Calculated properties

r2SCAN, of the electrons alone, at long wavelengths predicts that orthorhombic Ca2SnO4 (calcium orthostannate) in #55 has a refractive index (RI) of 1.914 and an optical birefringence of 0.057.

r2SCAN, of the electrons alone, at long wavelengths predicts that hexagonal CsTlSe (cesium thallium selenide) in #186 has a refractive index (RI) of 2.332 and an optical birefringence of 0.235.

r2SCAN, of the electrons alone, at long wavelengths gives half-Heusler lithium magnesium nitride a refractive index (RI) of 2.133 and an optical birefringence of 0.000.

r2SCAN, of the electrons alone, at long wavelengths gives monoclinic ZrSn2S6 (zirconium tin sulfide) in #12 a refractive index (RI) of 2.606 and an optical birefringence of 0.809.